DFT results

At the GGA-PBEsol level, Ta3W (Immm, No. 71) shows a bulk modulus B0 of 231 GPa. At the PET-MAD-S 1.6 (machine-learned potential) level, Ag8Tl (I4/mmm) shows a bulk modulus B0 of 76 GPa.